When orthorhombic AuPd<sub>5</sub>Ta<sub>4</sub> [Cmmm, orthorhombic] is calculated with rev-vdW-DF2, the energy of formation is -0.30 eV per atom.
We ran GGA-PBEsol on monoclinic Ru<sub>4</sub>CN<sub>2</sub>O [P2/m, monoclinic] and found that its energy of formation is 0.52 eV per atom.
When tetragonal WTaGeSi<sub>3</sub> [P4mm, tetragonal] is calculated with BEEF-vdW, the energy of formation is -0.24 eV per atom.
We ran r2SCAN meta-GGA on AgSn4 [Ccce] and found that its energy of formation is 0.15 eV per atom.
We ran rMS-RPBEl on cubic AlHfSr<sub>2</sub>O<sub>6</sub> [Fm-3m, cubic] and found that its energy of formation is -2.85 eV per atom.
When tetragonal InSnCu<sub>2</sub>Au<sub>2</sub> [I4mm, tetragonal] is calculated with r2SCAN+rVV10, the energy of formation is -0.12 eV per atom.
When tetragonal AuPt<sub>2</sub>Ru [P4/mmm, tetragonal] is calculated with HSE06 hybrid DFT (remark: doubtful: it includes the strain energy of another functional's geometry), the energy of formation is 0.04 eV per atom.
We ran BEEF-vdW on cubic TlPdTiLi [F-43m, cubic] and found that its energy of formation is -0.20 eV per atom.
We ran TM on tetragonal CuAgTa<sub>2</sub> [P4mm, tetragonal] (remark: doubtful: the cell isn't fully relaxed) and found that its energy of formation is 0.25 eV per atom.
When monoclinic ZnSrP [C2/m, monoclinic] is calculated with DFT-LDA, the energy of formation is -0.82 eV per atom.
When CdHg4Zn3Te8 [R3m] is calculated with HSE06 hybrid DFT, the energy of formation is -0.43 eV per atom.
We ran PET-MAD-S 1.6 (machine-learned potential) on tetragonal ZnCd<sub>2</sub>SeTe<sub>2</sub> [I-4m2, tetragonal] and found that its energy of formation is -0.64 eV per atom.
We ran HSE06 hybrid DFT on rhombohedral OsCsF<sub>6</sub> [R-3m, rhombohedral] and found that its energy of formation is -2.32 eV per atom.
When K2GaH5 [P4/mmm] is calculated with GGA-PBEsol, the energy of formation is -0.14 eV per atom.
We ran PET-OMat-S (machine-learned potential) on monoclinic La<sub>6</sub>N<sub>2</sub>Se<sub>3</sub>S [C2, monoclinic] and found that its energy of formation is -1.76 eV per atom.
We ran optB86b-vdW on monoclinic GaTlMg<sub>2</sub>Li<sub>2</sub>O<sub>6</sub> [C2, monoclinic] (remark: doubtful: it includes the strain energy of another functional's geometry) and found that its energy of formation is -2.10 eV per atom.